Simulation summary

## orthorhombic Nb4TaB6 (Cmmm, orthorhombic)
r²SCAN results
closest B–B contact distance: 1.80 Å
first-neighbor distance r(Nb–B): 2.37 Å
first-neighbor distance r(Ta–B): 2.45 Å

## LiYCu2As2 (P-3m1)
r²SCAN results
first-neighbor distance r(Cu–As): 2.42 Å
first-neighbor distance r(Li–Cu): 2.62 Å
first-neighbor distance r(Y–As): 2.95 Å

## Ru6Ga5Sb (Immm)
r²SCAN results
first-neighbor distance r(Ru–Ga): 2.57 Å
first-neighbor distance r(Ru–Sb): 2.64 Å

## SrCuW2O8 (P-1)
r²SCAN results
first-neighbor distance r(W–O): 1.75 Å
first-neighbor distance r(Cu–O): 1.89 Å
first-neighbor distance r(Sr–O): 2.45 Å